revTPSS gives a neutral H interstitial in yttrium aluminum oxide YAl3O6 [#146] (40-atom cell, from the pure elements) (remark: doubtful: it includes the strain energy of another functional's geometry) a defect formation energy of 3.69 eV.
DFT (r2SCAN) gives a neutral Sn-site vacancy (next to 3 S and 3 Te) in Sn3STe2 [#164] (24-atom cell, from the pure elements) (remark: doubtful) a defect formation energy of 0.05 eV.
DFT (PBEsol) predicts that a neutral N vacancy (site 1 of 4) in TiMoN2 [P3m1] (32-atom cell, from the pure elements) has a defect formation energy of 3.74 eV.
DFT (r2SCAN) predicts that neutral La on the Ga site in lanthanum gallium aluminum arsenide La2GaAl2As [#44] (30-atom cell, from the pure elements) has a defect formation energy of 3.68 eV.